Computed values

| compound | space group | method | estimated Ce³⁺ 5d→4f emission energy [eV] |
|---|---|---|---|
| Ca2Mg(PO4)2·2H2O | P-1 | an estimate of Ce³⁺'s light (r2SCAN+U ΔSCF and a learned potential's force constants, scaled to measurement) | 3.64 |